{"compound": "Y₂NiAl₈", "space_group": "P4/mmm", "method": "r²SCAN", "shear modulus μ [GPa]": 72.4, "Young's modulus [GPa]": 172, "lateral contraction ratio ν": 0.19, "density [g/cm3]": 3.82, "bulk modulus [GPa]": 91.0, "universal anisotropy": 0.05}
{"compound": "La₂ZrRh₄Ge₃", "space_group": "P-4m2", "method": "r²SCAN", "shear modulus μ [GPa]": 43.5, "Young's modulus [GPa]": 118, "lateral contraction ratio ν": 0.36, "density [g/cm3]": 8.60, "bulk modulus [GPa]": 136, "universal anisotropy": 0.31}
{"compound": "V₃Cr₃Mn₂", "space_group": "Pmmm", "method": "r²SCAN", "shear modulus μ [GPa]": 87.7, "Young's modulus [GPa]": 205, "lateral contraction ratio ν": 0.17, "density [g/cm3]": 6.70, "bulk modulus [GPa]": 103, "universal anisotropy": 0.27}
{"compound": "La2Mg4RuCu", "space_group": "Amm2", "method": "r²SCAN", "shear modulus μ [GPa]": 24.8, "Young's modulus [GPa]": 63.6, "lateral contraction ratio ν": 0.28, "density [g/cm3]": 4.80, "bulk modulus [GPa]": 48.6, "universal anisotropy": 0.99}
{"compound": "Mg₅Al", "space_group": "P1", "method": "r²SCAN", "shear modulus μ [GPa]": 20.6, "Young's modulus [GPa]": 53.5, "lateral contraction ratio ν": 0.30, "density [g/cm3]": 1.93, "bulk modulus [GPa]": 44.3, "universal anisotropy": 0.16}
{"compound": "NiIn₂Te₄", "space_group": "P1", "method": "r2SCAN+rVV10", "shear modulus μ [GPa]": 14.4, "Young's modulus [GPa]": 37.5, "lateral contraction ratio ν": 0.30, "density [g/cm3]": 5.91, "bulk modulus [GPa]": 31.1, "universal anisotropy": 1.1}
{"compound": "Y₂PTe", "space_group": "R-3m", "method": "r2SCAN+rVV10", "shear modulus μ [GPa]": 51.6, "Young's modulus [GPa]": 127, "lateral contraction ratio ν": 0.23, "density [g/cm3]": 5.44, "bulk modulus [GPa]": 78.8, "universal anisotropy": 0.79}
{"compound": "Sb₂SiTe₄", "space_group": "R-3m", "method": "r2SCAN+rVV10", "shear modulus μ [GPa]": 25.1, "Young's modulus [GPa]": 60.3, "lateral contraction ratio ν": 0.20, "density [g/cm3]": 6.12, "bulk modulus [GPa]": 31.6, "universal anisotropy": 1.4}